Computed values

## In₂Ga₂NSb₃ (P3m1)
LDA results
density of states within about 0.2 eV of the Fermi level: 0.198 states/eV per atom

## Hf₂SSe₂Te (P3m1)
LAK results
density of states within about 0.2 eV of the Fermi level: 0.165 states/eV per atom

## SrCu₄Sb₂ (R3̄m)
WC results
density of states within about 0.2 eV of the Fermi level: 0.293 states/eV per atom

## ordered Sn₀.₈₇₅Si₀.₁₂₅ (R3m), biaxial ε∥ = -0.75%, (112̄0) plane
HSE06 results
density of states within about 0.2 eV of the Fermi level: 0.033 states/eV per atom
energy relative to the unstrained cell: 1.164 meV/atom
mean in-plane stress, positive in tension: -0.760 GPa